Calculated properties

GGA-PBEsol predicts that the (11-20) surface of GdCuO2 [R-3m] (7.2 Å film) has a maximum local spin moment of 6.820 Bohr magnetons.